GGA-PBE gives InPNi2O6 (space group R3) (remark: doubtful: it includes the strain energy of another functional's geometry) a ΔE_f of -1.26 eV/atom.
HSE06@PBE predicts that GaAl5N6 (space group P31m) (-1% biaxial strain in the (11-20) plane) has a calculated E_g (direct) of 5.041 eV.
GGA-PBEsol gives GaAlAsSb (space group R3m) (uniaxial [0001] strain of +0.5%) a mean lateral strain ε_lat of -0.103 %.
rev-vdW-DF2 gives BiGaSe2Te (space group Cm) a ⟨d_NN⟩ (Bi site, 6-fold coordination) of 3.021 Å.
GGA-PBEsol gives SrHfO3 (space group P4/mbm) (-3% biaxial strain in the (110) plane) a lowest Γ-point phonon frequency excluding acoustic modes (imaginary reported as negative) of -81.26 1/cm.
MACE-MPA-0 (machine-learned potential) gives CoAgAl2 (space group P3m1) a second-order elastic constant C44 of 31.67 GPa.
PBE0@PBE gives a 2D form of gold monobromide (AuBr) (strained -1% along both in-plane axes) an ionization potential of 6.37 eV.
RPBE gives SnSiO4 (space group P21) (+3.6% shear strain between [100] and [010]) a conduction-band effective mass of 0.58 m0.
GGA-PBEsol gives Zr3Mo4CrN8 (space group P3m1) (uniaxial [0001] strain of +1.6%, laterally clamped) (remark: doubtful) an average DOS within approximately ±0.4 eV of the Fermi level of 0.498 states/eV per atom, an elastic strain energy of 5.584 meV/atom and a uniaxial stress (tension positive) of 10.84 GPa.
GGA-PBEsol gives Ge2Sb2S5 (space group Cm) a cell volume per atom of 22.5 Å³/atom.
PW91 predicts that GeTi3O8 (space group Pmmm) (at the lattice parameters of GeSn3O8) has a reciprocal of the direction-averaged inverse hole effective mass of 2.026 m0.
GGA-PBE predicts that Pd2AgRu (space group Fm-3m) has a net magnetic moment μ of 0.72 μB/atom.
r2SCAN+rVV10 predicts that SnWTe4 (space group P3m1) has an average DOS within approximately ±0.2 eV of the Fermi level of 0.473 states/eV per atom.
r²SCAN predicts that AgNi3Al4 (space group P4/mmm) has a ΔE_f of -0.53 eV/atom.
r²SCAN predicts that HfTi2CN2 (space group P3m1) has a ΔE_f of -1.68 eV/atom.
PBE+D3(BJ) gives HfReS2Se2 (space group P-6m2) a cell volume per atom of 20.6 Å³/atom.